DFT results

rhombohedral Bi (R-3m) / r2SCAN meta-GGA (remark: without LO-TO splitting) / highest-frequency Γ mode without LO–TO splitting 114 1/cm; vs lab value: highest zone-centre phonon 90 cm⁻¹ (rhombohedral, single crystal, 300 K, Raman scattering)
Zr2Fe2Al (Immm), -1.5% uniaxial strain along [100] / SevenNet-l3i5 (machine-learned potential) (remark: without LO-TO splitting) / highest-frequency Γ mode without LO–TO splitting 302 1/cm
Hf3ZrV2N6 (P-6m2) / MACE-MPA-0 (machine-learned potential) (remark: without LO-TO splitting) / highest-frequency Γ mode without LO–TO splitting 566 1/cm
ScTaO4 (I-4m2), -1.5% uniaxial strain along [001] / PET-OMAD-S (machine-learned potential) (remark: without LO-TO splitting) / highest-frequency Γ mode without LO–TO splitting 673 1/cm
H2HgNCl (Pmma), +1% uniaxial strain along [010] / HSE06+D3 (remark: without LO-TO splitting) / highest-frequency Γ mode without LO–TO splitting 3402 1/cm
Hf3SiC (Cmcm) / MACE-MPA-0 (machine-learned potential) (remark: without LO-TO splitting) / highest-frequency Γ mode without LO–TO splitting 509 1/cm
Fe2Pt (Fd-3m) / HSE06 hybrid DFT (remark: doubtful; without LO-TO splitting) / highest-frequency Γ mode without LO–TO splitting 449 1/cm
SnSi9 (I-4), on the lattice of GeSi9 / DFT (PBEsol) (remark: without LO-TO splitting) / highest-frequency Γ mode without LO–TO splitting 523 1/cm
Hg7Cu (Fmmm) / r2SCAN meta-GGA (remark: without LO-TO splitting) / highest-frequency Γ mode without LO–TO splitting 139 1/cm
Cs2Ni4Se3S (Amm2) / DFT (PBEsol) (remark: without LO-TO splitting) / highest-frequency Γ mode without LO–TO splitting 306 1/cm
Ba2AuAs (Fm-3m) / r2SCAN meta-GGA (remark: without LO-TO splitting) / highest-frequency Γ mode without LO–TO splitting 103 1/cm
K2Sn2PSb (P3m1) / r2SCAN meta-GGA (remark: without LO-TO splitting) / highest-frequency Γ mode without LO–TO splitting 272 1/cm
Mg2Pb3S4Se (R3m) / DFT (PBEsol) (remark: without LO-TO splitting) / highest-frequency Γ mode without LO–TO splitting 336 1/cm
Al4NP2As (Pmm2), +1% uniaxial strain along [001] / DFT (PBEsol) (remark: without LO-TO splitting) / highest-frequency Γ mode without LO–TO splitting 516 1/cm
TaAu3 (Pmmn) / r2SCAN meta-GGA (remark: without LO-TO splitting) / highest-frequency Γ mode without LO–TO splitting 168 1/cm
KYO2 (P63/mmc) / r2SCAN meta-GGA (remark: without LO-TO splitting) / highest-frequency Γ mode without LO–TO splitting 520 1/cm